At the ωB97M-V//ωB97X-D3(BJ) level, the gas-phase dissociative ionization e⁻ + InH2(tBu) → InH(tBu)⁺ + H + 2 e⁻ (remark: not checked against measurements) shows a thermochemical threshold energy at 0 K of 8.98 eV.
At the harmonic transition-state theory on rev-vdW-DF2 level, BHOC(CH3)(CHC(CH3)(O))* → acac* + BH* on Mo(111) (acac: acetylacetonate) (remark: this method missed its lab check on barriers; the barrier may be too low, as DFT didn't follow the whole path) shows a log10 of the forward rate constant in s⁻¹ (200 °C) of 5.5, a log10 of the forward rate constant in s⁻¹ (300 °C) of 6.8, a log10 of the forward rate constant in s⁻¹ (400 °C) of 7.7 and a log10 of the backward rate constant in s⁻¹ (300 °C, per site at unit coverages) of 3.6.
At the DFT (r2SCAN) level, the H interstitial (H_i) in aluminum nitride (AlN) (trigonal C_3v center, charge q = +1) shows a bond length H-N (at the defect) of 1.011 Å, a distance H···N (to the nearest acceptor that the defect's H faces) of 2.557 Å and a net spin moment of 0 μB.
According to ωB97M-V//ωB97X-D3(BJ), gaseous Ga(NH2)3 (name: triamidogallium) has a change in the cation's energy on relaxing from the neutral's geometry of -0.43 eV.
At the DFT (r2SCAN) level, a Ru substitutional on Zr (Ru_Zr) in zirconium nitride (ZrN) (space group Fm-3m) (Δμi ≤ 0 and vacancy E_f ≥ 0 as the only bounds on the rich limits, no limits from other compounds) (remark: not checked against measurements) shows a solution energy (Zr-rich, Ru from bulk Ru) of 4.39 eV and a solution energy (N-rich, Ru from bulk Ru) of 2.17 eV.
At the optB88-vdW//r2SCAN+rVV10 level, (1-ethyl-1,4-cyclohexadiene)(ethylbenzene)ruthenium adsorbed on a full inhibitor layer of butylphosphonic acid (bound by BuPO3H2 + OH* → PC4H10O3* + H2O; 3.4 per nm²) on amorphous SiO2 with 4.1 OH per nm² (1.45 nm² cell) (remark: not checked against measurements; one patch of a glass that a learned potential made; the slab has a lower form) shows a molecular adsorption energy (negative if bound) of -1.23 eV.
According to LC-ωPBE-D3(BJ)/SMD//B3LYP-D4, the oxidation of Si(SiH3)(OH)2-SiH3 (a cluster analogue of silicon) at its Si-Si linkage by H2O2 plus NH3 in aqueous media (nonconcerted oxidation, 3 additional explicit H₂O, 1 M preformed etchant complex) (remark: this method missed its lab check; the change with temperature is unreliable) has a log10 of the Eyring rate per bond in s⁻¹ (80 °C, 1 mol/L of preassociated etchant) of 2.1.
At the transition-state theory on rev-vdW-DF2//r2SCAN+rVV10 level, (1,3-cyclohexadiene)(p-cymene)ruthenium adsorbed on bare W(110) (1.13 nm² cell) (remark: this method missed its lab check on desorption; crowded by its periodic images; the adsorbed molecule has a nearly broken bond) shows a Arrhenius activation energy of molecular desorption (250 °C) of 4.22 eV, a log10 of the rate constant of molecular desorption in s⁻¹ (150 °C) of -30.0, a log10 of the rate constant of molecular desorption in s⁻¹ (250 °C) of -20.4, a log10 of the rate constant of molecular desorption in s⁻¹ (350 °C) of -13.9 and a log10 of the rate constant of molecular desorption in s⁻¹ (450 °C) of -9.2.
According to RPBE, the Rh vacancy on fcc Rh(110) (in a larger cell of 160 sites, ideal cut) (remark: the same calculation in r2SCAN missed its lab check on pure metals' adatoms) has a migration barrier (along [-110]) of 1.07 eV and a migration barrier (across [-110]) of 1.38 eV.
According to CCSD(T)//ωB97X-D3(BJ), GaCl2(OH2) → GaCl(OH2) + Cl (gas phase) (remark: not checked against measurements) has a bond dissociation energy at 0 K of 2.27 eV.
At the hybrid DFT (HSE06) level, a defect pair of the H interstitial and the O interstitial (H_i–O_i) in β-silicon nitride (charge 0, spin 1/2, about C1 symmetry, nucleus: Si with 4 N at 1.71 to 1.75 Å, 2.94 Å from the atom with the most spin) (remark: this charge is never the stable one; the isotropic part lacks core polarization) shows an isotropic ²⁹Si hyperfine coupling a of 9.25 MHz and an axial ²⁹Si hyperfine coupling b (A∥ = a + 2b) of -0.79 MHz.
At the r2SCAN on HSE06 geometries level, a Cu substitutional on Ge (Cu_Ge) in rutile germanium dioxide (space group P4_2/mnm) (charge -1, spin 1, about D2h symmetry, nucleus: Cu with 6 O at 1.94 to 1.96 Å, part of the defect and with the most spin) (remark: not checked against measurements) shows a quadrupole coupling eQVzz/h of ⁶³Cu of -9.20 MHz.